NbNi2Si3 (P-4m2) was studied in HISS, where its lowest optical phonon at the zone centre (negative if imaginary) equals 143.7 cm⁻¹.
rhombohedral La2Rh (R-3m) (-1.6% (0001) biaxial strain) was studied in HSE, where its lowest optical phonon at the zone centre (negative if imaginary) equals 66.82 cm⁻¹.
Within PET-MAD-S 1.6+D3(BJ) (machine-learned potential), InRhF6 (R-3) is found to have a lowest optical phonon at the zone centre (negative if imaginary) of 152.4 cm⁻¹.
orthorhombic ZrRhNiCu (Pmmm) (+4.5% strain applied along the [001] axis) was studied in GGA-PBEsol, where its lowest optical phonon at the zone centre (negative if imaginary) equals 139.2 cm⁻¹.
merenskyite (palladium ditelluride) was studied in GGA-PBEsol, where its lowest optical phonon at the zone centre (negative if imaginary) equals 81.13 cm⁻¹.
Within HSE, monoclinic Rh3PtGa2 (P2/m) is found to have a lowest optical phonon at the zone centre (negative if imaginary) of 68.11 cm⁻¹.
Within CAM-B3LYP+SOC, Na2GeTeO6 (R-3) (on the lattice of Na2TiTeO6) is found to have a lowest optical phonon at the zone centre (negative if imaginary) of 84.41 cm⁻¹.
Within MACE-MPA-0 (machine-learned potential), trigonal Hf2CN4 (P-3m1) is found to have a lowest optical phonon at the zone centre (negative if imaginary) of 106.1 cm⁻¹.